Calculated properties

Compound, Symmetry, Case, Method, Li atoms taken up per formula unit
Co6OF11, #38, -, the filling of voids (a learned potential's choice of filling), 1
CuMn2O5, #2, element: Li, the filling of voids (a learned potential's choice of filling), 0.5